Calculations on In2GaAlO6 (space group R3) (+1.6% biaxial strain in the (0001) plane) with DFT-PBE yield a lattice constant a of 5.343 Å, a lattice constant c of 13.62 Å, a density of 6.246 g/cm³, a mean distance to the nearest neighbour of 1.991 Å, a shortest distance from Ga to its first shell of neighbours of 1.981 Å and a longest distance from Ga to its first shell of neighbours of 2.156 Å. With DFT-PBE, we obtain for KAuSeO6 (space group P312) (at 8 GPa) a lattice constant a of 5.041 Å, a lattice constant c of 5.514 Å, a density of 5.623 g/cm³, a mean distance to the nearest neighbour of 1.919 Å, a shortest distance from Au to its first shell of neighbours of 2.007 Å and a longest distance from Au to its first shell of neighbours of 2.007 Å. With DFT-r2SCAN, we obtain for Pb$_3$SiC$_2$ (space group P3m1) (0.5 GPa) a lattice constant a of 3.335 Å, a lattice constant c of 12.72 Å, a density of 9.132 g/cm³, a mean distance to the nearest neighbour of 2.204 Å and a mean distance from the Pb site to its first shell of neighbours of 2.590 Å. With DFT-PBEsol, we obtain for Cs4ZnCl6 (space group Im-3m) a lattice constant a of 9.587 Å, a density of 3.052 g/cm³, a mean distance to the nearest neighbour of 2.826 Å, a shortest distance from Cs to its first shell of neighbours of 3.391 Å and a longest distance from Cs to its first shell of neighbours of 3.391 Å.